{"compound": "LaMg2Ir2", "space_group": "I4/mmm, tetragonal", "method": "DFT (r2SCAN)", "R at λ = 450 nm [%]": 59, "R at λ = 550 nm [%]": 58, "R at λ = 633 nm [%]": 55, "R at λ = 650 nm [%]": 56}